Simulation summary

crystal & space group & case & functional & remark & lowest-energy charge state throughout the bandgap [e] \\
\hline
GaN & - & zinc replacing gallium neighboring germanium replacing gallium (Zn_Ga–Ge_Ga) & HSE06 & shallow levels aren't counted & 0 \\
GaAs & - & tellurium replacing arsenic neighboring carbon replacing arsenic (Te_As–C_As) & HSE06 & shallow levels aren't counted & 0 \\
ZnO & - & lithium replacing zinc neighboring indium replacing zinc (Li_Zn–In_Zn) & HSE06 & shallow levels aren't counted & 0 \\
diamond-cubic Ge & Fd-3m & Ga on Ge's site next to P on Ge's site & HSE06 & shallow levels aren't counted & 0 \\
Si & - & substitutional tin atom neighboring a substitutional carbon atom (Sn_Si–C_Si) & HSE06 & shallow levels aren't counted & 0 \\
bixbyite In₂O₃ & - & titanium replacing indium (Ti_In) & HSE06 & shallow levels aren't counted & 1 \\